Calculated properties

r²SCAN run on Ba2La3Si7 (space group P-62m) finished: formation energy = -0.67 eV per atom
r²SCAN run on monoclinic Ti3VN (space group P2/m) finished: formation energy = -0.81 eV per atom
GGA-PBEsol run on Sc6O (space group P-31m) finished: formation energy = -0.88 eV per atom
r²SCAN run on tetragonal LaPd4As2 (space group P42/mnm) finished: formation energy = -0.83 eV per atom
r²SCAN run on monoclinic Hf16Ta32N16F (space group Pm), spin-restricted finished: formation energy = -0.95 eV per atom
r2SCAN+rVV10 run on cubic MgCr2Se4 (space group Fd-3m) finished: formation energy = -1.02 eV per atom
r²SCAN run on ZrTi2C2 (space group R-3m) finished: formation energy = -0.80 eV per atom
r2SCAN+rVV10 run on Rb2TcBr4Cl2 (space group I4/mmm) finished: formation energy = -1.46 eV per atom